First-principles data

At the DFT (r2SCAN) level, ScAu2Si(001) surface (Cmcm, No. 63) (3.5 Å film) shows a surface formation energy of 1.7 J/m².